{"compound": "Li₂CdSnBr₆", "space_group": "No. 146", "system": "+1.5% biaxial strain in the (10-10) plane", "method": "rev-vdW-DF2", "volume [Å³ per atom]": 28.2}
{"compound": "NbRh₃Al₂", "space_group": "No. 123", "method": "PBEsol+DMFT", "largest lasting moment of a d shell in the paramagnet [μB]": 0.106, "largest instantaneous moment of a d shell [μB]": 1.722, "mass enhancement of the quasiparticles": 1.111}
{"compound": "CdZn₃Hg₂S₅Se", "space_group": "No. 8", "system": "+3.6% biaxial strain in the (001) plane", "method": "GGA-PBEsol", "calculated smallest direct gap [eV]": 0.329}
{"compound": "MgCd₂Zn₃S₆", "space_group": "No. 156", "method": "GGA-PBEsol", "static dielectric constant": 8.9}
{"compound": "Sn2GeSe3", "space_group": "P3m1", "system": "+1.6% biaxial strain in the (11-20) plane", "method": "GGA-PBEsol", "remark": "without LO-TO splitting", "highest zone-center phonon frequency [cm⁻¹]": 171}
{"compound": "Hg₄Se₃Te", "space_group": "No. 160", "system": "+1.2% biaxial strain in the (11-20) plane", "method": "r2SCAN meta-GGA", "strain normal to the (11-20) plane [%]": -1.235}
{"compound": "ZnLa₂", "space_group": "No. 123", "method": "MACE-MPA-0 (machine-learned potential)", "bulk modulus [GPa]": 36}
{"compound": "VSe (vanadium monoselenide)", "space_group": "No. 194", "system": "-2.4% biaxial strain in the (0001) plane", "method": "r2SCAN meta-GGA", "remark": "not the ground state", "net magnetic moment [μB per atom]": 1.50}
{"compound": "Cu₂MnSiSe₄", "space_group": "No. 121", "system": "on the lattice of Cu2CdSiSe4", "method": "TASK", "net magnetic moment [μB per atom]": 0.62}
{"compound": "Al₃GaP₄", "space_group": "No. 38", "method": "r2SCAN meta-GGA", "static dielectric constant": 9.8}
{"compound": "MgSc2CSn", "space_group": "P4/mmm", "method": "GGA-PBEsol", "remark": "doubtful", "resistivity from phonons at 300 K (in the basal plane) [μΩ cm]": 29.93, "resistivity from phonons at 300 K (along c) [μΩ cm]": 19.35, "electron-phonon coupling constant λ": 0.095, "electrons' mean free path at 300 K [nm]": 26.12}
{"compound": "Ge2Bi2STe4", "space_group": "R3m", "method": "DFT-LDA", "calculated band gap [eV]": 0.47}
{"compound": "AgCd₂InS₄", "space_group": "No. 121", "method": "PET-MAD-S 1.6 (machine-learned potential)", "remark": "without LO-TO splitting", "highest zone-center phonon frequency [cm⁻¹]": 308}
{"compound": "GaAl₃SbAs₃", "space_group": "No. 160", "method": "M08-HX", "calculated band gap [eV]": 3.04}
{"compound": "Hg2SSe", "space_group": "I-42d", "method": "GGA-PBEsol", "formation energy [eV per atom]": -0.20}
{"compound": "delafossite PdCoO₂", "method": "SG4", "volume [Å³ per atom]": 10.1}